Simulation summary

1. Si diffusion along the Σ17 (530)[001] symmetric tilt grain boundary in bcc W: RPBE (remark: the same calculation in r2SCAN missed its lab check) activation energy Q for diffusion parallel to [001], incl. any defect formation 1.95 eV, activation energy Q for diffusion parallel to [3-50], incl. any defect formation 2.99 eV
2. Cl diffusion along the Σ17 (410)[001] symmetric tilt grain boundary in fcc Cu: DFT (PBEsol) (remark: the same calculation in r2SCAN missed its lab check; may depend on the cell's width) activation energy Q for diffusion parallel to [001], incl. any defect formation 1.16 eV, activation energy difference relative to bulk diffusion, along the easiest direction -0.44 eV, effective boundary activation energy with segregation, Qgb + E_seg, minus the bulk activation energy (lowest-Q direction) -1.79 eV
3. Pd diffusion along the coincidence interface of Cu(111) with β-Si3N4(0001), matched at 9:1 surface cells, rotated by 0°, Si3N4 strained by -0.3% and -0.3%: DFT (PBEsol) (remark: the same calculation in r2SCAN missed its lab check; an idealized interface) activation energy Q for diffusion parallel to [-101], incl. any defect formation 1.97 eV, activation energy Q for diffusion parallel to [1-21], incl. any defect formation 1.97 eV
4. Zn diffusion along the coincidence-site-lattice interface between Cu(111) and Ta-terminated WC-structured TaN(0001), matched at 4:3 surface cells, rotated by 30°, TaN strained by -0.6% and -0.6%: DFT (PBEsol) (remark: the same calculation in r2SCAN missed its lab check; an idealized interface; may depend on the cell's width) activation energy Q for diffusion parallel to [-101], incl. any defect formation 1.31 eV, activation energy Q for diffusion parallel to [1-21], incl. any defect formation 1.31 eV, activation energy difference relative to bulk diffusion, along the easiest direction -0.70 eV, effective boundary activation energy with segregation, Qgb + E_seg, minus the bulk activation energy (lowest-Q direction) -0.73 eV